Calculated properties

According to DD-RSH-CAM, NaLuAs₂O₇ (C2) (lattice fixed to that of NaScAs₂O₇) has a calculated lowest direct bandgap of 8.405 eV.
According to rVV10, GeSbS3 (R-3) (on the lattice of GeSbSe3) has a calculated lowest direct bandgap of 0.377 eV.